Calculations on Ar at the Σ5 (210)[001] symmetric tilt grain boundary in bcc Mo (substituting on the most open Mo site, one solute atom per 0.89 nm²) with DFT-r2SCAN (remark: this method missed its lab check) yield a segregation energy relative to a substitutional site in bulk Mo (negative = favorable segregation) of -1.90 eV.